Compound & System & Theory & Remark & Number of contacts per unit area between film O and electrode Mo atoms [per nm²] & Shortest O(film)–Mo(electrode) distance [Å] & Average O(film)–Mo(electrode) contact distance [Å] & Number of contacts per unit area between film Hf and electrode Mo atoms [per nm²] & Shortest Hf(film)–Mo(electrode) distance [Å] & Average Hf(film)–Mo(electrode) contact distance [Å] \\
\hline
a shorted capacitor of polar (Pca21) Hf0.5Zr0.5O2 (001) between Mo(110) electrodes & 8 cation planes thick, ordered alloy, bcc Mo strained to fit the film, abrupt single-domain model, polarization counted from cubic fluorite, with Sc in place of all the outermost cations and 1/2 O removed for each outermost cation at its top interface, polarized away from the top interface, at the interface that the polarization points toward & r2SCAN+rVV10 & not checked against measurements; the film reconstructed here & 11.4 & 2.07 & 2.16 & 13.9 & 2.80 & 3.30 \\
a shorted capacitor of polar (Pca21) HfO2 (001) between Mo(110) electrodes & 8 cation planes thick, bcc Mo strained to fit the film, abrupt single-domain model, polarization counted from cubic fluorite, with 1/2 O added for each outermost cation at its top interface, polarized away from the top interface, at the interface that the polarization points toward & r2SCAN+rVV10 & not checked against measurements & 8.9 & 2.06 & 2.14 & 28.0 & 2.81 & 3.22 \\